When the (11-20) surface of HgCd2ZnO4 (P3m1) (5.2 Å film) is calculated with PBEsol, the ionisation energy is 5.7 eV.
We ran r2SCAN on the (010) surface of In3AlGaN2Sb3 (Cm) (8.0 Å film) and found that its ionisation energy is 4.8 eV.
We ran PBE+D3 on a freestanding sheet of Be1 S2 Sn1 (Cm, monoclinic) (3L) (remark: doubtful) and found that its ionisation energy is 5.9 eV.
We ran HSE06@PBE on a (11-20)-oriented Cd1 Cl1 H1 O1 surface (P6₃mc, hexagonal) (5.5 Å thin film) and found that its ionisation energy is 8.5 eV.
When a (11-20)-oriented Bi1 Se1 Te1 Tl1 surface (R3m, rhombohedral) (6.6 Å thin film) is calculated with PBEsol, the ionisation energy is 4.4 eV.
We ran LDA on a (11-20)-oriented Br1 P1 Sb1 Tl1 surface (R3m, rhombohedral) (4.0 Å thin film) and found that its ionisation energy is 4.9 eV.
We ran PBEsol on a (11-20)-oriented C1 Si3 surface (P3m1, trigonal) (6.7 Å thin film) and found that its ionisation energy is 4.7 eV.
When a sheet of BiSbTe3 (P2/m) (1 layer) is calculated with PBE+D3(BJ), the ionisation energy is 5.1 eV.
When a sheet of MgSn2GeO4 (Pm) (2 layers) is calculated with PBEsol0 (remark: doubtful), the ionisation energy is 5.0 eV.
We ran PBE+D4 on the (100) surface of HInO2 (Pmn21) (6.7 Å film) and found that its ionisation energy is 6.7 eV.
We ran HSE06@PBE on a (110)-oriented 3C-carborundum surface (H-terminated 20.0 Å slab) and found that its ionisation energy is 5.7 eV.
When a freestanding sheet of Ge1 S2 Se2 Sn1 (P2/m, monoclinic) (3L) is calculated with PBE+D3(BJ), the ionisation energy is 5.7 eV.